Simulation summary

Crystal & Space group & Functional & Remark & ΔE$_{f}$ [eV atom⁻¹] & measured \\
\hline
LaAlO3 & I4/mcm & PBEsol+D3 & doubtful: it includes the strain energy of another functional's geometry & -3.65 & LaAlO3 (perovskite, R-3c): formation enthalpy = -3.7345 eV/atom (298 K) \\